First-principles data

| Compound | Symmetry | Theory | Anisotropic Migdal–Eliashberg critical temperature T_c calculated with r²SCAN [K] |
|---|---|---|---|
| ordered IrGe0.5Si0.5 | Pmc21 | anisotropic Eliashberg theory in r2SCAN | 7.7 |
| BaIrSi3 | I4mm | anisotropic Eliashberg theory in r2SCAN | 1.2 |